Task: estimate the r²SCAN result for CoIrSb2O8 (P-1).
Answer: density 7.719 g/cm³, mean distance to the nearest neighbour 1.919 Å, lattice constant a 4.556 Å, lattice constant b 5.288 Å, lattice constant c 5.971 Å and mean distance from Ir to its 6 nearest neighbours 1.960 Å

Q: What does PET-OMAD-S (machine-learned potential) give for Rh_Sc× (next to 4 Al, 4 Rh and 6 Sc) in intermetallic Sc3Rh2Al (P4/mmm, tetragonal) (24-atom cell, from the pure elements)?
A: The formation energy is 0.57 eV.